Computed values

At the DFT-r2SCAN level, LuCoPO (space group P4/nmm) shows a softest optical mode frequency at q = 0 (negative if unstable) of 65.14 cm-1.

At the HISS level, Cu2CdSiSeTe3 (space group Cm) (-2% uniaxial strain along [100]) shows a computed band-gap energy of 1.74 eV.

At the DFT-HSE06 level, tetragonal SrWO4 shows a computed min. direct gap of 6.010 eV.

At the DFT-r2SCAN level, Sc4YAl3N8 (space group R3m) shows a computed band-gap energy of 0.62 eV.